DFT results

r2SCAN+rVV10, for the best-conducting or the mean polarisation gives Li2CuSn2 (I41/amd) (remark: above a zero of ε1 at 1.73 eV that is too damped to count) a lowest plasmon energy ħω_p (highest-conductivity or averaged polarization) of 13.43 eV. r²SCAN gives YMoN<sub>2</sub> (#62) an average volume per atom of 12.0 Å³/atom. r²SCAN predicts that Ca<sub>2</sub>TmTaO<sub>6</sub> (#44) (remark: 4f moments left out) has a total magnetic moment per atom of 0.00 μ_B/atom. HSE predicts that Mg4CdTe5 (I-4) has a theoretical smallest direct band-gap energy E<sub>g</sub>,dir of 2.95 eV and a bandgap calculated with spin–orbit coupling (SOC) of 2.66 eV. vdW-DF3-opt2 gives Mg4ZnO5 (C2/m) a theoretical energy band gap of 3.52 eV. HSEsol predicts that Li2CdTiO4 (I-42m) has a theoretical smallest direct band-gap energy E<sub>g</sub>,dir of 5.38 eV, a bandgap calculated with spin–orbit coupling (SOC) of 4.54 eV, a calculated density of 4.26 g/cm^3 and a formation energy ΔE<sub>cp</sub> relative to the most competing phases of 64 meV per atom. GGA-PBEsol gives SnAsTe<sub>3</sub> (#160) a logarithmic average phonon frequency ω<sub>log</sub> of 8.3 meV, a clean-limit London penetration depth of 55 nm, an intrinsic coherence length ξ<sub>0</sub> of 232 nm, a relative spread of the superconducting gap Δ<sub>k</sub> across the Fermi surface of 38 % and a twice the first moment of the Eliashberg function α²F(ω) of 73 meV². ensemble Monte Carlo (on r2SCAN's valleys corrected by HSE06) gives Ba<sub>2</sub>SrMoO<sub>6</sub> (#14) (bands: hse06, direction: fastest, kelvin: 408, field: 100, length: 50) (remark: with couplings borrowed from higher states) an electron peak velocity v<sub>peak</sub> at 408 K of 0.75 10⁷ cm/s, a field required for 90% of maximum electron velocity at 408 K of 880 kV/cm, a relative decrease in electron velocity between the peak-velocity field and twice that field at 408 K of 8 %, a v<sub>drift</sub> (electrons, F = 100 kV/cm, T = 408 K) of 0.17 10⁷ cm/s, an ensemble-averaged electron energy at a field of 100 kV/cm and a lattice temperature of 408 K of 0.070 eV and an average electron velocity over the first 50 nm at 100 kV/cm and 408 K of 0.17 10⁷ cm/s. GGA-PBEsol gives Sr<sub>2</sub>La<sub>2</sub>O<sub>5</sub> (#64) an E<sub>f</sub> of -3.12 eV per atom. GGA-PBEsol gives a (0 0 1) slab of ordered In<sub>0.5</sub>Ga<sub>0.5</sub>Bi (#115) a work function Φ of 4.34 eV. AMSET without the carriers' screening of phonons (r2SCAN's bands fitted to HSE06's, with spin-orbit coupling) predicts that ordered ZnSn<sub>0.5</sub>Ge<sub>0.5</sub>As<sub>2</sub> (#82) has a thermoelectric power from AMSET for 10¹⁹ electrons/cm³ at 900 K of -169 uV/K, an electron POP scattering rate at 900 K (undoped crystal) of 14.3 per ps, a ratio of POP to total scattering rate for electrons in the pristine crystal at T = 900 K of 83 % and an AMSET n-type conductivity at 900 K for n = 10¹⁹ cm⁻³ of 700 S/cm. r2SCAN+rVV10, for the best-conducting or the mean polarisation gives NiAs-type TiS (remark: above a zero of ε1 at 3.55 eV that is too damped to count) a lowest plasmon energy ħω_p (highest-conductivity or averaged polarization) of 21.60 eV. r²SCAN predicts that Sc4IrIn3 (P4/mmm) has a hyperbolic bandwidth of 0.00 eV, a chroma C* of 3, a lightness index L* of 75, an a* value of -2, a b* (yellowness/blueness) of 3 and a lowest plasma energy E<sub>p</sub> over electric-field directions of 2.72 eV. r2SCAN+U with independent particles and HSE06's gap, where absorption reaches 1 per μm gives YBiCr<sub>2</sub>O<sub>8</sub> (#22) (gap: HSE06, wavelength: 193, thickness: 500) (remark: by direct transitions alone, 0.04 eV above the indirect gap) an absorption onset (α = 1 μm⁻¹) of 1.70 eV. the Boltzmann equation for a metal (r2SCAN, scaled by Ziman's formula, with PBEsol's spin-orbit correction) predicts that Sn<sub>5</sub>Te<sub>6</sub> (#166) has a ρ<sub>ph</sub>(77 K) from Ziman's formula (r2SCAN, with any SOC correction) of 25.37 μΩ cm. r2SCAN+rVV10 predicts that Cu<sub>2</sub>AlS<sub>3</sub> (#9) has a modulus of rigidity (G) of 29 GPa and an E-modulus of 80 GPa. r²SCAN gives TiPd2Al3 (P4/mmm) a total magnetic moment per atom of 0.00 μ_B/atom. HSE predicts that CsY(SeO3)2 (Pa-3) has a theoretical smallest direct band-gap energy E<sub>g</sub>,dir of 5.57 eV and a bandgap calculated with spin–orbit coupling (SOC) of 5.50 eV. r2SCAN, with independent particles predicts that ScZrBi (I4/mmm) has a k (film, λ = 248 nm) of 2.55 and a refractive index n of the film at 248 nm of 2.24. r2SCAN+rVV10 gives a (2 0 1) slab of Sc<sub>4</sub>GeTe<sub>3</sub> (#65) a specific surface energy of 0.65 J/m2. HSE predicts that TlPaO<sub>3</sub> (#221) has a theoretical energy band gap of 4.13 eV. r2SCAN+U, with HSE06's ε∞ gives TaWO<sub>5</sub> (#2) a static dielectric constant of 34.6. r2SCAN+rVV10 gives MgAgBi (#216) a mean free path above which phonons carry half of the heat at room temperature (Boltzmann transport, r²SCAN) of 28.6 nm and a relative weight of four-phonon processes in the scattering of heat-conducting phonons at room temperature (r2SCAN Boltzmann transport) of 26.6 %. Meep, on r2SCAN+rVV10 predicts that PdTi<sub>2</sub>Se<sub>4</sub> (#12) has a wire grid polarizer contrast ratio at 365 nm of 24.9 dB and an optical transmission through the wire-grid polarizer (WGP) at 365 nm of 65 %.